Simulation summary

crystal & method & remark & result \\
\hline
oxygen vacancy occupied by two hydrogen atoms in low-density amorphous InGaZnO4 (4.75 g/cm³) & DD-PBE0 & a learned potential made the glass; not checked against measurements & site-to-site standard deviation of the lowest H hopping barrier, metal-to-metal hops, q = 0 0.34 eV \\
H at an interstitial site in amorphous In-Ga-Zn oxide (In:Ga:Zn = 1:1:4 at. ratio) & HSE06 & a learned potential made the glass; not checked against measurements & standard deviation across sites of the minimum activation energy for a single proton jump to another O, in the +1 charge state 0.26 eV \\
H at an interstitial site in amorphous In-Ga-Zn oxide (In:Ga:Zn = 1:4:1 at. ratio) & r2SCAN & a learned potential made the glass; not checked against measurements; in r2SCAN it would probably ionise first at some sites & site-to-site standard deviation of the lowest H hopping barrier, metal-to-metal hops, q = -1 0.38 eV \\
O vacancy occupied by a single H atom in amorphous In-Ga-Zn-O (In:Ga:Zn = 2:1:1) & r2SCAN & a learned potential made the glass; not checked against measurements & standard deviation over sites of the lowest single-hop barrier, charge +1, from H on metal to a hydroxyl 0.25 eV; site-to-site standard deviation of the lowest H hopping barrier, metal-to-metal hops, q = +1 0.53 eV \\
missing oxygen atom in amorphous In-Ga oxide with an In-to-Ga atomic ratio of 1:5 & DD-PBE0 & a learned potential made the glass; not checked against measurements & σ over sites of the lowest single-hop barrier for vacancy migration, charge +2 0.45 eV \\
an O vacancy holding one H in amorphous Ga-Zn oxide (Ga:Zn = 2:1) & r2SCAN & a learned potential made the glass; not checked against measurements & standard deviation over sites of the lowest single-hop barrier, charge +1, from H on metal to a hydroxyl 0.31 eV; site-to-site standard deviation of the lowest H hopping barrier, metal-to-metal hops, q = +1 0.64 eV \\
H at an interstitial site in amorphous In-Ga-Zn oxide (In:Ga:Zn = 2:1:3 at. ratio) & HISS & a learned potential made the glass; not checked against measurements; in r2SCAN it would probably ionise first at some sites & site-to-site standard deviation of the lowest H hopping barrier, metal-to-metal hops, q = -1 0.30 eV \\
H_i defect in amorphous In-Zn oxide, cation ratio In:Zn = 1:1 & DD-PBE0 & a learned potential made the glass; not checked against measurements; only 6 of 28 sites gave a value; in r2SCAN it would probably ionise first at some sites; a larger cell would probably lower r2SCAN's barrier at most sites & standard deviation over sites of the lowest single-hop barrier, charge -1, from H on metal to a hydroxyl 0.20 eV \\